Simulation summary

At the r2SCAN+rVV10 level, CuNa4O4 (Cmcm, No. 63) shows a magnetic moment of 0.00 μ_B/atom. At the DFT (r2SCAN) level, Ca2Hf3Ta2O13 (P1) shows a magnetic moment of 0.00 μ_B/atom. According to DFT (r2SCAN), AlCoFeIr (P4mm, No. 99) (remark: the magnetic order is undecided) has a magnetic moment of 1.24 μ_B/atom. According to hybrid DFT (HSE06), Li3S4Ta (P2/c, No. 13) has a magnetic moment of 0.00 μ_B/atom. At the r2SCAN+rVV10 level, F2GdH2N (P2_1/m, No. 11) (remark: the magnetic order is undecided) shows a magnetic moment of 1.17 μ_B/atom. At the DFT (r2SCAN) level, ordered Ba0.75Ca0.25Se (P-3m1, No. 164) shows a magnetic moment of 0.00 μ_B/atom. At the DFT (r2SCAN) level, F2IrO2 (P2_1/c, No. 14) shows a magnetic moment of 0.00 μ_B/atom. According to r2SCAN+U, F4Fe2O (I4/mmm, No. 139) has a magnetic moment of 0.00 μ_B/atom. At the DFT (r2SCAN) level, Be2Ca2N4Zr (P-1, No. 2) shows a magnetic moment of 0.00 μ_B/atom. According to r2SCANh, FKO2Ru (I4_1/a, No. 88) has a magnetic moment of 0.00 μ_B/atom. At the DFT (r2SCAN) level, ilmenite cadmium titanate shows a magnetic moment of 0.00 μ_B/atom. According to DFT (r2SCAN), HfIrNi4 (F-43m, No. 216) has a magnetic moment of 0.27 μ_B/atom. According to DFT (PBE), Cs2KCrCl5 (I4/mcm) has a magnetic moment of 0.00 μ_B/atom. According to r2SCAN+rVV10, ordered CoSeBr0.5Cl0.5 (Pmm2, No. 25) (remark: the magnetic order is undecided) has a magnetic moment of 0.01 μ_B/atom. According to DFT (r2SCAN), CoOTl8 (C2/m, No. 12) has a magnetic moment of 0.00 μ_B/atom. At the DFT (r2SCAN) level, PaOs (Pm-3m) shows a magnetic moment of 0.00 μ_B/atom. At the DFT (r2SCAN) level, Ir3Si (P4/mmm, No. 123) shows a magnetic moment of 0.29 μ_B/atom. According to DFT (r2SCAN), copper germanate (CuGeO3) (Pnma, No. 62) has a magnetic moment of 0.00 μ_B/atom. At the DFT (r2SCAN) level, AgCoCs3O4 (P1, No. 1) shows a magnetic moment of 0.00 μ_B/atom. According to r2SCAN+U, LiCo(SO4)F (P-1) has a magnetic moment of 0.00 μ_B/atom. At the DFT (r2SCAN) level, CaO5SiZr (C2/c, No. 15) shows a magnetic moment of 0.00 μ_B/atom. According to r2SCAN+U, AuF6K2Mo (P-3m1, No. 164) has a magnetic moment of 0.00 μ_B/atom. At the DFT (r2SCAN) level, Sc3Co2ZnIn3 (P-6) (remark: the magnetic order is undecided) shows a magnetic moment of 0.09 μ_B/atom. At the DFT (PBE) level, Re3RuZr2 (P6_3/mmc, No. 194) shows a magnetic moment of 0.00 μ_B/atom. At the r2SCAN+D4 level, C2N4TeS (Cm) shows a magnetic moment of 0.00 μ_B/atom. At the hybrid DFT (HSE06) level, CoLa4LiO8 (C2/m, No. 12) shows a magnetic moment of 0.00 μ_B/atom. At the r2SCAN+U level, Tl3MnCl5 (P63/mcm) shows a magnetic moment of 0.00 μ_B/atom. According to DFT (r2SCAN), BaO5PtY2 (P4/mbm, No. 127) has a magnetic moment of 0.00 μ_B/atom. At the DFT (r2SCAN) level, PtSr (Fm-3m, No. 225) shows a magnetic moment of 0.00 μ_B/atom. At the DFT (r2SCAN) level, Ge6NiY2 (Amm2, No. 38) shows a magnetic moment of 0.00 μ_B/atom. According to DFT (r2SCAN), HfPt5Sc2Zr2 (Cmcm, No. 63) has a magnetic moment of 0.00 μ_B/atom. At the DFT (r2SCAN) level, YbMgSn (Pnma) shows a magnetic moment of 0.00 μ_B/atom.